Computed values

| Crystal | Symmetry | Case | Method | Result |
|---|---|---|---|---|
| 1T-TiTe2 | P-3m1 | +1% uniaxial strain along [1-100] | r2SCAN+D3(BJ) | minimum optical phonon frequency ω_min at the Γ point (imaginary modes negative) 103.7 cm^-1 |
| BClBrI | P21/m | - | DD-RSH-CAM+SOC | calculated energy band gap 6.3 eV |
| MgZnPbSnS4 | P2/m | - | HSE06 | calculated energy band gap 0.4 eV |
| CaYPd2 | P4/mmm, No. 123 | - | HSE06 | θD from the mean sound velocity 243.0 K |
| Ba3SnTi2O9 | P-3m1 | - | HSE06 | calculated energy band gap 4.1 eV |
| Ag2MnInO4 | C2/m | - | HSE06 | maximum site-projected spin moment 3.546 μ_B |
| Sc2TaZn6 | P6/mmm, No. 191 | - | MACE-MPA-0 (machine-learned potential) | arithmetic mean of the Voigt and Reuss shear moduli 62.21 GPa; Hill Young's modulus EH 152.3 GPa; elastic stiffness c11 200.9 GPa; elastic stiffness c12 43.58 GPa; elastic stiffness c13 54.62 GPa; elastic stiffness c33 132.7 GPa |
| AgIrS2 | R-3m, No. 166 | - | r²SCAN | formation energy -0.4 eV atom⁻¹ |